crystal	space group	case	theory	remark	result
GaAs	F4̄3m	Zn_i at the Ga core of the Lomer edge dislocation, Burgers vector 1/2⟨110⟩, line along ⟨110⟩, glide plane (001), core structure: 5/7 ring, one defect per 16.0 Å of line	r2SCAN	the crystal between the cell's cores is strongly sheared	distance from Zn to its nearest atom (in the bulk, charge +2) 2.51 Å; Löwdin charge of Zn (in the bulk, charge +2) 1.40 e
W	Im3̄m	W-site Zn impurity at the mixed dislocation (b = 1/2⟨111⟩, character angle 71°), b = 1/2⟨111⟩, ξ ∥ ⟨111⟩, (110) glide plane, defect repeated periodically every 8.2 Å along the line	PBEsol	-	distance from Zn to its nearest atom (in the bulk) 2.75 Å; Löwdin charge of Zn (in the bulk) 1.11 e